Crystal; System; Functional; r_O–Al (extra reactant–reactant bond) [Å]; O-Al Mayer bond order (extra bond between the reactants); Hirshfeld group charge Q of the atoms originating from the first reactant [e]
WO(CH3)4···Al(CH3)2Cl product complex formed by gas-phase ligand exchange between WO(CH3)3Cl and Al(CH3)3; calculated as a singlet; ωB97X-V; 1.86; 0.67; 0.01